Q: What does r²SCAN+rVV10 give for Rb2ZnSnBr6 (space group R-3)?
A: The electron density-of-states effective mass is 0.64 mₑ, the 300 K effective density of conduction-band states NC is 1.3e+19 cm⁻³, the energy separation to the next conduction band is 2.18 eV, the effective mass of a hole (m*h) is 0.68 mₑ, the effective hole mass for density of states calculations is 2.3 mₑ and the valence band effective density of states Nv at 300 K is 8.8e+19 cm⁻³.

Q: What does r²SCAN+rVV10 give for Y2SiBr2 (space group R-3m)?
A: The electron density-of-states effective mass is 2.7 mₑ, the 300 K effective density of conduction-band states NC is 1.1e+20 cm⁻³, the energy separation to the next conduction band is 2.37 eV, the effective mass of a hole (m*h) is 1.0 mₑ, the effective hole mass for density of states calculations is 2.4 mₑ and the valence band effective density of states Nv at 300 K is 9.3e+19 cm⁻³.

Q: What does r²SCAN+U+rVV10 give for Cr3SeI6Br (space group P3m1)?
A: The electron density-of-states effective mass is 2.3 mₑ, the 300 K effective density of conduction-band states NC is 8.9e+19 cm⁻³, the energy separation to the next conduction band of the same spin is 0.03 eV, the separation between Ec↑ and Ec↓ is 1.67 eV, the effective mass of a hole (m*h) is 1.8 mₑ and the effective hole mass for density of states calculations is 3.3 mₑ.

Task: estimate the r²SCAN result for Nb2FeNiSn2 (space group I-42d).
Answer: electron density-of-states effective mass 1.4 mₑ, 300 K effective density of conduction-band states NC 4.1e+19 cm⁻³, energy separation to the next conduction band 0.00 eV, effective mass of a hole (m*h) 1.7 mₑ, effective hole mass for density of states calculations 6.2 mₑ and valence band effective density of states Nv at 300 K 3.9e+20 cm⁻³

Q: What does r²SCAN+rVV10 give for C10H18N8NiO2 (space group P-1)?
A: The electron density-of-states effective mass is 3.4 mₑ, the 300 K effective density of conduction-band states NC is 1.6e+20 cm⁻³, the energy separation to the next conduction band is 0.72 eV, the effective mass of a hole (m*h) is 6.4 mₑ, the effective hole mass for density of states calculations is 9.6 mₑ and the valence band effective density of states Nv at 300 K is 7.4e+20 cm⁻³.

Q: What does r²SCAN+U give for MnSbF4 (space group I41/amd)?
A: The electron density-of-states effective mass is 3.7 mₑ, the 300 K effective density of conduction-band states NC is 1.8e+20 cm⁻³, the energy separation to the next conduction band of the same spin is 1.10 eV, the effective mass of a hole (m*h) is 0.69 mₑ, the effective hole mass for density of states calculations is 2.6 mₑ and the valence band effective density of states Nv at 300 K is 1e+20 cm⁻³.

Q: What does r²SCAN+rVV10 give for Sc2GeTe4 (space group C2/m)?
A: The electron density-of-states effective mass is 0.81 mₑ, the 300 K effective density of conduction-band states NC is 1.8e+19 cm⁻³, the energy separation to the next conduction band is 0.43 eV, the effective mass of a hole (m*h) is 0.55 mₑ, the effective hole mass for density of states calculations is 0.95 mₑ and the valence band effective density of states Nv at 300 K is 2.3e+19 cm⁻³.

Task: estimate the r²SCAN+U result for CeScCl5 (space group P21/m).
Answer: electron density-of-states effective mass 17 mₑ, 300 K effective density of conduction-band states NC 1.8e+21 cm⁻³, energy separation to the next conduction band of the same spin 0.00 eV, separation between Ec↑ and Ec↓ 0.16 eV, effective mass of a hole (m*h) 9.0 mₑ and effective hole mass for density of states calculations 8.0 mₑ